Simulation summary

formula; symmetry; system; theory; result; lab value
rock-salt zirconium carbide; Fm-3m; at a pressure of 6 GPa; DFT (PBEsol); "a 4.632 Å; mass density 6.901 g/cm³; mean distance to the closest neighbouring atom 2.316 Å; shortest C–X distance (X in the first shell) 2.316 Å; maximum distance from C to its first-shell neighbors 2.316 Å; volumetric change -2.385 %"; "ZrC (cubic, NaCl-type, Fm-3m) at ambient pressure: density = 6.51 g/cm³ (X-ray density); ZrC (face-centred cubic, Fm-3m) at ambient pressure: a = 4.69 Å"
cubic BaF2; Fm-3m; -2.4% uniaxial strain along [001]; DFT (PBEsol); "strain energy 2.359 meV atom⁻¹; applied uniaxial stress (σ > 0 for tension) -1.596 GPa"; -